Computed values

Formula	Space group	Case	Theory	Result
Si	Ia-3, No. 206	+2.4% uniaxial deformation along [001]	modified Tersoff (force field)	energy relative to the unstrained cell -2.247 meV/atom; uniaxial stress, positive in tension -1.660 GPa
Zn2PN3	Cmc21	+2% biaxial strain in the (001) plane, other dimensions held	DFT (r2SCAN)	energy relative to the unstrained cell 11.43 meV/atom; mean in-plane stress, positive in tension 8.610 GPa